Computed values

[optB88-vdW//rev-vdW-DF2] MoBr₄ on Br-precovered Mo(110) (5.3 Br/nm²), 1.12 nm² cell (remark: the same calculation in rev-vdW-DF2 missed its lab check on clean surfaces; it may split as it lands; an adsorbed state may be short-lived): ΔE_ads relative to the clean surface (positive = weaker adsorption) = 2.83 eV
[optB88-vdW//rev-vdW-DF2] Ru(cyclo[CH2CHCHCHCHCH])(CO)3 adsorbed on Ru(0001) precovered with 10.1 O per nm², 1.59 nm² cell (remark: the same calculation in rev-vdW-DF2 missed its lab check on clean surfaces; an adsorbed state may be short-lived): ΔE_ads relative to the clean surface (positive = weaker adsorption) = 2.12 eV